Simulation summary

Al₆As₅Sb [#115] / GW (G₀W₀@HSE06) / computed smallest direct gap: 1.927 eV
Cs₂Mg₂SbBi [#99] / DFT (r2SCAN) / density: 4.742 g/cm³ / mean distance to the nearest neighbour: 3.265 Å / lattice constant a: 4.986 Å / lattice constant c: 9.089 Å / mean distance from the Cs site to its 13 nearest neighbours: 4.128 Å
B19 TiNi / TM / density of states within about 0.2 eV of the Fermi level: 1.082 states/eV per atom / mean Fermi velocity: 2.735 10⁵ m/s
V₃N₂ [#167] / PBEsol+DMFT / largest lasting moment of a d shell in the paramagnet: 0.194 μB / largest instantaneous moment of a d shell: 1.777 μB / mass enhancement of the quasiparticles: 1.315
In₂AlGaTeSe₃ [#8] / hybrid DFT (HSE06) / formation energy: -0.6 eV per atom
MgSc2HfO6 [R3] / DFT (r2SCAN) (remark: doubtful) / hole mass (harmonic mean over directions): 5.669 m_e
CoNiSi₂ [#99], keeping the PtNiSi₂ lattice / DFT-PBEsol / Drude plasma energy (along c): 4.102 eV / resistivity times mean free path, ρλ (mean over directions): 13.83 10⁻¹⁶ Ω m² / resistivity times mean free path, ρλ (in the basal plane): 14.15 10⁻¹⁶ Ω m² / resistivity times mean free path, ρλ (along c): 13.23 10⁻¹⁶ Ω m²
Ca₂Pd₂Zn [#71] / DFT (r2SCAN) / volume: 21 Å³ per atom
B₂NP [#115], (001) biaxial strain, ε = +1% / PET-OMat-S (machine-learned potential) / volume: 9 Å³ per atom
HfZr₃Ga₄ [#8] / DFT (r2SCAN) / formation energy: -0.7 eV per atom
AgAu₂PSe₄ [#23], under 1.5 GPa / DFT (r2SCAN) / lowest optical phonon at the zone centre (negative if imaginary): -46.38 cm⁻¹
SnPbBe₂SeTe₃ [#6] / DFT-PBEsol / volume: 27 Å³ per atom